Calculated properties

According to r2SCAN-D4/SMD//B3LYP-D4, the aqueous oxidation of the Si-Si bond of Si(SiH<sub>3</sub>)<sub>2</sub>F-SiH<sub>3</sub> (a silicon cluster model) by H<sub>2</sub>O<sub>2</sub> with F⁻ (stepwise oxidation mechanism, with 3 additional explicit waters, etchant as a preformed complex at 1 M) (remark: this method missed its lab check) has a Δ‡G at 25 °C (greatest increase from the reactants or any preceding local minimum) of 22.3 kJ mol⁻¹ and a base-10 logarithm of the per-bond Eyring rate in s⁻¹ at 25 °C and a pre-associated etchant concentration of 1 mol L⁻¹ of 8.9.

At the PBE0-D3(BJ)/SMD//B3LYP-D4 level, the aqueous Ga–P oxidation reaction between H<sub>2</sub>O<sub>2</sub> and the Ga(OH)<sub>2</sub>(H<sub>2</sub>O)–PH<sub>2</sub> molecular cluster model of GaP (explicit solvation by 6 extra waters, 1 molar etchant, oxidation in more than one elementary step) (remark: this method missed its lab check; the metal has fewer neighbors than in many solids, so may react far more easily than its film; the metal may hold too few waters; ωB97M-V's barriers on metals are below measured ones) shows a Δ‡G at 25 °C (greatest increase from the reactants or any preceding local minimum) of 84.0 kJ mol⁻¹ and a decadic logarithm of the Eyring–Polanyi rate per bond in s⁻¹ at 25 °C with etchant at 1 mol dm⁻³ of -1.9.

At the r2SCAN-D4/SMD//B3LYP-D4 level, HF-mediated Ge–Si bond scission in the SiGe model cluster Ge(SiH<sub>3</sub>)(OH)<sub>2</sub>-SiH<sub>3</sub> in water (explicit solvation by 2 extra waters, 1 molar etchant, direct channel, not via an adduct) (remark: this method missed its lab check; ωB97M-V's barriers for Ge and SiGe are far above those from measured etch rates) shows a Δ‡G at 25 °C (greatest increase from the reactants or any preceding local minimum) of 148.2 kJ mol⁻¹ and a decadic logarithm of the Eyring–Polanyi rate per bond in s⁻¹ at 25 °C with etchant at 1 mol dm⁻³ of -13.2.

At the ωB97M-V/C-PCM//B3LYP-D4 level, the reaction in water in which H<sub>2</sub>O<sub>2</sub> oxidizes the Si–H bond of Si(SiH<sub>3</sub>)<sub>3</sub>–H (a molecular model of silicon) (with 2 extra explicit solvent waters and 1 molar etchant, an alternative (concerted oxidation) to the lowest-lying pathway found) (remark: this method missed its lab check; a closed shell was kept, though an open one is lower; probably too high, as this functional overestimates saddles with a long O-O bond) shows a Δ‡G at 25 °C (greatest increase from the reactants or any preceding local minimum) of 180.2 kJ mol⁻¹.

According to ωB97M-V/SMD//B3LYP-D4, the aqueous cleavage of the Ge-O bond of Ge(OH)3-OSiH3 (a cluster model of SiGe's oxide) by F⁻ (6 further explicit waters, etchant at 1 mol/L, associative path) (remark: this method missed its lab check) has a Δ‡G at 25 °C (greatest increase from the reactants or any preceding local minimum) of 53.6 kJ mol⁻¹, a decadic logarithm of the Eyring–Polanyi rate per bond in s⁻¹ at 25 °C with etchant at 1 mol dm⁻³ of 3.4 and an Eyring log(k<sub>2</sub>/M⁻¹ s⁻¹) per bond at 25 °C and infinite dilution of 4.1.

According to DLPNO-CCSD(T)/CBS//B3LYP-D4 plus ωB97M-V/SMD solvation, the reaction of the F⁻ anion with the silicon nitride model compound Si(NH<sub>2</sub>)<sub>2</sub>(OH)-NHSiH<sub>3</sub> to break the Si–N bond under aqueous conditions (1 further explicit water, etchant at 1 mol/L, associative path) (remark: this method missed its lab check; with so few waters the barrier may be far off; ωB97M-V's Si-N barriers are far below those from measured etch rates) has a Δ‡G at 25 °C (greatest increase from the reactants or any preceding local minimum) of 47.3 kJ mol⁻¹ and a decadic logarithm of the Eyring–Polanyi rate per bond in s⁻¹ at 25 °C with etchant at 1 mol dm⁻³ of 4.5.

At the PBE0-D3(BJ)/SMD//B3LYP-D4 level, the oxidation of GeH(SiH<sub>3</sub>)<sub>2</sub>–SiH<sub>3</sub> (SiGe model cluster) at the Ge–Si bond by CH3COOOH(aq) (3 additional explicit waters, etchant concentration 1 mol L⁻¹, via a stepwise oxidation mechanism, not the lowest route located) (remark: this method missed its lab check; rough, as a constrained structure stands in for a saddle; ωB97M-V's barriers for Ge and SiGe are far above those from measured etch rates) shows a Δ‡G at 25 °C (greatest increase from the reactants or any preceding local minimum) of 93.5 kJ mol⁻¹.

At the ωB97M-V/C-PCM//B3LYP-D4 level, H<sub>3</sub>PO<sub>4</sub>-mediated Hf–O bond scission in the HfO<sub>2</sub> model cluster Hf(OH)F<sub>2</sub>-OHf(OH)<sub>3</sub> in water (3 further explicit waters, etchant at 1 mol/L, a second alternative to the lowest path found, a path on which the metal first binds the new group) (remark: this method missed its lab check; rough, as a constrained structure stands in for a saddle; the metal has fewer neighbors than in many solids, so may react far more easily than its film; the metal may hold too few waters; ωB97M-V's barriers on metals are below measured ones; forms with a further bridge, which can be much lower, were left out) shows a Δ‡G at 25 °C (greatest increase from the reactants or any preceding local minimum) of 94.3 kJ mol⁻¹.

At the ωB97M-V/C-PCM//B3LYP-D4 level, the Si-N cleavage reaction in silicon nitride wet etching by aqueous OH⁻ (model cluster Si(NH<sub>2</sub>)<sub>2</sub>(OH)-NHSiH<sub>3</sub>) (extra explicit waters: 2, etchant: 1 M, mechanism: associative) (remark: this method missed its lab check; ωB97M-V's Si-N barriers are far below those from measured etch rates) shows a Δ‡G at 25 °C (greatest increase from the reactants or any preceding local minimum) of 56.8 kJ mol⁻¹ and a decadic logarithm of the Eyring–Polanyi rate per bond in s⁻¹ at 25 °C with etchant at 1 mol dm⁻³ of 2.8.

According to ωB97M-V/C-PCM//B3LYP-D4, the oxidation of Ge(GeH<sub>3</sub>)(SiH<sub>3</sub>)(OH)-GeH<sub>3</sub> (a cluster analogue of SiGe) at its Ge-Ge linkage by H<sub>2</sub>O<sub>2</sub> in aqueous media (single-step oxidation in 1 M etchant, 3 extra water molecules treated explicitly) (remark: this method missed its lab check; a lower path may exist; ωB97M-V's barriers for Ge and SiGe are far above those from measured etch rates) has a Δ‡G at 25 °C (greatest increase from the reactants or any preceding local minimum) of 153.5 kJ mol⁻¹ and a decadic logarithm of the Eyring–Polanyi rate per bond in s⁻¹ at 25 °C with etchant at 1 mol dm⁻³ of -14.1.

According to ωB97M-V/C-PCM//B3LYP-D4, H<sub>3</sub>PO<sub>4</sub>-mediated Al–N bond scission in the AlN model cluster Al(OH)F(H<sub>2</sub>O)-NHAl(OH)<sub>2</sub>(H<sub>2</sub>O) in water (3 additional explicit H₂O, etchant at 1 mol L⁻¹, path starting with binding of the new group at the metal center) (remark: this method missed its lab check; rough, as its top isn't a saddle; the metal has fewer neighbors than in many solids, so may react far more easily than its film; the metal may hold too few waters; ωB97M-V's barriers on metals are below measured ones; forms with a further bridge, which can be much lower, were left out) has a Δ‡G at 25 °C (greatest increase from the reactants or any preceding local minimum) of 67.7 kJ mol⁻¹ and a decadic logarithm of the Eyring–Polanyi rate per bond in s⁻¹ at 25 °C with etchant at 1 mol dm⁻³ of 0.9.

At the ωB97M-V/C-PCM//B3LYP-D4 level, the aqueous cleavage of the Ge-Si bond of Ge(OH)-Si at a corner of a ten-atom cage cut from silicon and capped with H, as on a (111) face, with Si elsewhere (a cluster model of SiGe) by HF2⁻ (explicit solvation by 3 extra waters, 1 molar etchant, direct channel, not via an adduct) (remark: this method missed its lab check; a lower path may exist; ωB97M-V's barriers for Ge and SiGe are far above those from measured etch rates) shows a Δ‡G at 25 °C (greatest increase from the reactants or any preceding local minimum) of 153.7 kJ mol⁻¹ and a decadic logarithm of the Eyring–Polanyi rate per bond in s⁻¹ at 25 °C with etchant at 1 mol dm⁻³ of -14.1.

According to LC-ωPBE-D3(BJ)/SMD//B3LYP-D4, H<sub>3</sub>PO<sub>4</sub>-induced rupture of the Si-O linkage in the Si(CH<sub>2</sub>CH<sub>2</sub>CF<sub>3</sub>)(OH)<sub>2</sub>-OSiH<sub>3</sub> cluster (a model of a low-k film or a silane monolayer) in aqueous solution (3 extra explicit H2O, [etchant] = 1 M, associative alternative to the lowest pathway found) (remark: this method missed its lab check) has a Δ‡G at 25 °C (greatest increase from the reactants or any preceding local minimum) of 80.3 kJ mol⁻¹.

At the ωB97M-V/SMD//B3LYP-D4 level, the Si(OH)<sub>3</sub>-NHSi(NH<sub>2</sub>)<sub>3</sub> + HF reaction in water (Si–N bond breaking, silicon nitride cluster model) (extra explicit waters: 3, etchant: 1 M, mechanism: associative) (remark: this method missed its lab check; ωB97M-V's Si-N barriers are far below those from measured etch rates) shows a Δ‡G at 25 °C (greatest increase from the reactants or any preceding local minimum) of 45.1 kJ mol⁻¹, a decadic logarithm of the Eyring–Polanyi rate per bond in s⁻¹ at 25 °C with etchant at 1 mol dm⁻³ of 4.9 and an Eyring log(k<sub>2</sub>/M⁻¹ s⁻¹) per bond at 25 °C and infinite dilution of 7.5.

According to LC-ωPBE-D3(BJ)/SMD//B3LYP-D4, H2O, assisted by H<sub>3</sub>PO<sub>4</sub>, cleaving the Si-Si bond of Si(OH)<sub>2</sub>-Si in water on an edge of a ten-atom silicon cluster capped with H modelling a (100) surface (extra explicit waters: 3, etchant: 1 M, mechanism: associative) (remark: this method missed its lab check) has a Δ‡G at 25 °C (greatest increase from the reactants or any preceding local minimum) of 99.0 kJ mol⁻¹ and a decadic logarithm of the Eyring–Polanyi rate per bond in s⁻¹ at 25 °C with etchant at 1 mol dm⁻³ of -4.6.

According to ωB97M-V/SMD//B3LYP-D4, the aqueous oxidation of the Si-As bond of SiH2(OH)-AsH2 (a cluster model of arsenic-doped silicon) by peracetic acid (3 additional explicit waters, etchant concentration 1 mol L⁻¹, via a stepwise oxidation mechanism, not the lowest route located) (remark: this method missed its lab check) has a Δ‡G at 25 °C (greatest increase from the reactants or any preceding local minimum) of 96.1 kJ mol⁻¹.

At the LC-ωPBE-D3(BJ)/SMD//B3LYP-D4 level, the aqueous Si(OH)F<sub>2</sub>-OSiH<sub>3</sub> + H<sub>3</sub>PO<sub>4</sub> + H<sub>3</sub>O⁺ reaction (Si–O cleavage, SiO<sub>2</sub> cluster model) (3 additional explicit water molecules, 1 M preassociated etchant, associative pathway) (remark: this method missed its lab check) shows a Δ‡G at 25 °C (greatest increase from the reactants or any preceding local minimum) of 64.9 kJ mol⁻¹ and a base-10 logarithm of the per-bond Eyring rate in s⁻¹ at 25 °C and a pre-associated etchant concentration of 1 mol L⁻¹ of 1.4.

According to PBE0-D3(BJ)/SMD//B3LYP-D4, the aqueous oxidation of the Si-Si bond of SiH3-SiH3 (a cluster model of silicon) by HO2⁻ (1 further explicit water, etchant at 1 mol/L, multistep oxidation) (remark: this method missed its lab check; with so few waters the barrier may be far off) has a Δ‡G at 25 °C (greatest increase from the reactants or any preceding local minimum) of 29.8 kJ mol⁻¹ and a decadic logarithm of the Eyring–Polanyi rate per bond in s⁻¹ at 25 °C with etchant at 1 mol dm⁻³ of 7.6.

According to ωB97M-V/C-PCM//B3LYP-D4, acidic Mo–O hydrolysis (cluster: MoO<sub>2</sub>(OH)-OMoO<sub>2</sub>OH, model for: MoO<sub>3</sub>, etchant: aq. H<sub>3</sub>O⁺) (4 extra explicit H2O, [etchant] = 1 M, hydrolysis pathway) (remark: this method missed its lab check; the metal has fewer neighbors than in many solids, so may react far more easily than its film; the metal may hold too few waters; ωB97M-V's barriers on metals are below measured ones; forms with a further bridge, which can be much lower, were left out) has a Δ‡G at 25 °C (greatest increase from the reactants or any preceding local minimum) of 31.3 kJ mol⁻¹ and a decadic logarithm of the Eyring–Polanyi rate per bond in s⁻¹ at 25 °C with etchant at 1 mol dm⁻³ of 7.3.

According to r2SCAN-D4/SMD//B3LYP-D4, the reaction of H<sub>3</sub>PO<sub>4</sub> with Ge(OH)<sub>3</sub>–OSiH<sub>3</sub> (model compound for oxidized SiGe) that cleaves the Ge–O linkage in aqueous solution (no further explicit waters, etchant at 1 mol/L, an alternative to the lowest path found, associative path) (remark: this method missed its lab check) has a Δ‡G at 25 °C (greatest increase from the reactants or any preceding local minimum) of 39.3 kJ mol⁻¹.

According to ωB97M-V/SMD//B3LYP-D4, the cleavage of the Si–Ge bond by aqueous F⁻ in the SiH<sub>2</sub>(GeH<sub>3</sub>)-GeH<sub>3</sub> cluster model of SiGe (1 further explicit water, etchant at 1 mol/L, associative path) (remark: this method missed its lab check; with so few waters the barrier may be far off; ωB97M-V's barriers for Ge and SiGe are far above those from measured etch rates) has a Δ‡G at 25 °C (greatest increase from the reactants or any preceding local minimum) of 39.8 kJ mol⁻¹, a decadic logarithm of the Eyring–Polanyi rate per bond in s⁻¹ at 25 °C with etchant at 1 mol dm⁻³ of 5.8 and an Eyring log(k<sub>2</sub>/M⁻¹ s⁻¹) per bond at 25 °C and infinite dilution of 5.8.

According to LC-ωPBE-D3(BJ)/SMD//B3LYP-D4, H<sub>3</sub>PO<sub>4</sub>-mediated Si–O bond scission in the SiO<sub>2</sub> model cluster Si(OH)<sub>2</sub>F-OSiH<sub>3</sub> in water (1 M etchant, no further explicit water, associative path) (remark: this method missed its lab check) has a Δ‡G at 25 °C (greatest increase from the reactants or any preceding local minimum) of 55.7 kJ mol⁻¹ and a decadic logarithm of the Eyring–Polanyi rate per bond in s⁻¹ at 25 °C with etchant at 1 mol dm⁻³ of 3.0.

According to ωB97M-V/SMD//B3LYP-D4, the aqueous cleavage of the Si-Si bond of SiF-Si at a corner of a ten-atom cage cut from silicon and capped with H, as on a (111) face (a cluster model of silicon) by acid hydrolysis with H3O⁺ (3 further explicit waters, etchant at 1 mol/L, an alternative to the lowest path found, direct path with no adduct) (remark: this method missed its lab check; a structure keeps a stray imaginary mode; probably too high, as the hydronium must stay beside the bond) has a Δ‡G at 25 °C (greatest increase from the reactants or any preceding local minimum) of 167.4 kJ mol⁻¹.

At the ωB97M-V/SMD//B3LYP-D4 level, HF-mediated Si–O bond scission in the SiO<sub>2</sub> model cluster Si(OH)<sub>3</sub>-OSi(OH)<sub>3</sub> in water (1 M etchant, no further explicit water, associative path) (remark: this method missed its lab check) shows a Δ‡G at 25 °C (greatest increase from the reactants or any preceding local minimum) of 93.6 kJ mol⁻¹, a decadic logarithm of the Eyring–Polanyi rate per bond in s⁻¹ at 25 °C with etchant at 1 mol dm⁻³ of -3.6 and an Eyring log(k<sub>2</sub>/M⁻¹ s⁻¹) per bond at 25 °C and infinite dilution of -3.6.

At the ωB97M-V/C-PCM//B3LYP-D4 level, B–O bond cleavage in B(OH)F-OSi(OH)<sub>3</sub> (a borosilicate glass cluster model) by H<sub>2</sub>PO<sub>4</sub>⁻ in aqueous solution (3 extra explicit H2O, [etchant] = 1 M, associative alternative to the lowest pathway found) (remark: this method missed its lab check; rough, as a constrained structure stands in for a saddle) shows a Δ‡G at 25 °C (greatest increase from the reactants or any preceding local minimum) of 49.5 kJ mol⁻¹.

At the LC-ωPBE-D3(BJ)/SMD//B3LYP-D4 level, the aqueous cleavage of the Sn-O bond of Sn(CH3)2(OH)-OSn(OH)2CH3 (a cluster model of a tin-oxo resist) by HF (3 further explicit waters, etchant at 1 mol/L, a path on which the metal first binds the new group) (remark: this method missed its lab check; the metal has fewer neighbors than in many solids, so may react far more easily than its film; the metal may hold too few waters; ωB97M-V's barriers on metals are below measured ones; forms with a further bridge, which can be much lower, were left out) shows a Δ‡G at 25 °C (greatest increase from the reactants or any preceding local minimum) of 27.4 kJ mol⁻¹ and a decadic logarithm of the Eyring–Polanyi rate per bond in s⁻¹ at 25 °C with etchant at 1 mol dm⁻³ of 8.0.

According to PBE0-D3(BJ)/SMD//B3LYP-D4, the aqueous cleavage of the Al-O bond of Al(OH)2(H2O)-OSi(OH)3 (a cluster model of a silicate of Al) by water (helped by NH3) (3 extra explicit H2O, [etchant] = 1 M, hydrolysis pathway) (remark: this method missed its lab check; the metal has fewer neighbors than in many solids, so may react far more easily than its film; the metal may hold too few waters; ωB97M-V's barriers on metals are below measured ones; forms with a further bridge, which can be much lower, were left out) has a Δ‡G at 25 °C (greatest increase from the reactants or any preceding local minimum) of 73.7 kJ mol⁻¹ and a decadic logarithm of the Eyring–Polanyi rate per bond in s⁻¹ at 25 °C with etchant at 1 mol dm⁻³ of -0.1.

At the ωB97M-V/SMD//B3LYP-D4 level, the aqueous cleavage of the Si-N bond of Si(NH2)F2-N(SiH3)2 (a cluster model of silicon nitride) by HO2⁻ (keeping its O-O bond) (3 further explicit waters, etchant at 1 mol/L, an alternative to the lowest path found, associative path) (remark: this method missed its lab check; rough, as a constrained structure stands in for a saddle; ωB97M-V's Si-N barriers are far below those from measured etch rates) shows a Δ‡G at 25 °C (greatest increase from the reactants or any preceding local minimum) of 52.4 kJ mol⁻¹.

According to PBE0-D3(BJ)/SMD//B3LYP-D4, the reaction of HF<sub>2</sub>⁻ with Si(CH<sub>2</sub>SiH<sub>3</sub>)(OH)<sub>2</sub>-OSiH<sub>3</sub> in water that breaks the Si-O bond (cluster model of a low-k film or silane monolayer) (extra explicit waters: 3, etchant: 1 M, mechanism: associative) (remark: this method missed its lab check) has a Δ‡G at 25 °C (greatest increase from the reactants or any preceding local minimum) of 62.3 kJ mol⁻¹ and a decadic logarithm of the Eyring–Polanyi rate per bond in s⁻¹ at 25 °C with etchant at 1 mol dm⁻³ of 1.9.

At the r2SCAN-D4/SMD//B3LYP-D4 level, the cleavage of the B–O bond in the borosilicate glass model cluster B(OH)<sub>2</sub>-OSi(OH)<sub>3</sub> by aqueous HF (1 extra explicit water, etchant concentration 1 mol dm⁻³, secondary associative pathway (the lowest path found is another)) (remark: this method missed its lab check) shows a Δ‡G at 25 °C (greatest increase from the reactants or any preceding local minimum) of 63.1 kJ mol⁻¹.

According to r2SCAN-D4/SMD//B3LYP-D4, the SiH(OH)-Si bond along an edge of a ten-atom silicon cage with H caps, as on Si(100), under aqueous H<sub>2</sub>O<sub>2</sub>/NH<sub>3</sub> oxidation (stepwise oxidation mechanism, with 3 additional explicit waters, etchant as a preformed complex at 1 M) (remark: this method missed its lab check) has a Δ‡G at 25 °C (greatest increase from the reactants or any preceding local minimum) of 39.1 kJ mol⁻¹ and a base-10 logarithm of the per-bond Eyring rate in s⁻¹ at 25 °C and a pre-associated etchant concentration of 1 mol L⁻¹ of 5.9.

According to LC-ωPBE-D3(BJ)/SMD//B3LYP-D4, Si–Si bond rupture in aqueous medium with F⁻ as the etching species (silicon represented by the cluster SiH<sub>2</sub>(SiH<sub>3</sub>)–SiH<sub>3</sub>) (4 extra explicit H2O, [etchant] = 1 M, associative alternative to the lowest pathway found) (remark: this method missed its lab check) has a Δ‡G at 25 °C (greatest increase from the reactants or any preceding local minimum) of 129.2 kJ mol⁻¹.